Computed values

compound  symmetry  system  method  remark  result
Si2CN4  Aea2, orthorhombic  substitutional W impurity at the Si site (W_Si), Δμ_W = -1.76 eV, Δμ_Si = -2.98 eV, relative to the elemental phases  r²SCAN with HSE06 band edges  the host itself is unstable; the chemical potentials are unsure; not checked against measurements  formation energy at the VBM for charge state +2 -0.70 eV; formation energy at the VBM for charge state +1 0.73 eV; formation energy at the VBM for charge state 0 3.47 eV; formation energy at the VBM for charge state -1 7.80 eV; formation energy at the VBM for charge state -2 12.14 eV; formation energy with the Fermi level at midgap 3.47 eV
cubic BAs  -  substitutional Nb impurity at the B site (Nb_B), dopant-favourable growth limit, (Δμ_Nb, Δμ_B) = (-1.86, -0.24) eV with respect to the elements  r²SCAN with HSE06 band edges  the defect may not keep this charge in a larger cell; not checked against measurements  formation energy at the VBM for charge state -3 12.02 eV